{"formula": "monoclinic AlB₂P₂As(100) surface", "sg": "C2, No. 5", "case": "5.1 Å film", "xc": "HSE", "mean distance to the nearest neighbour [Å]": 2.029, "distance between the film's outermost nuclei [Å]": 3.978, "shortest distance between two atoms [Å]": 1.916}